compound  space group  theory  remark  calculated E_g [eV]
Ni2SbSc  #194  HSE06  -  0.00
CrHo2O6  #15  HSE06  4f levels left out  3.05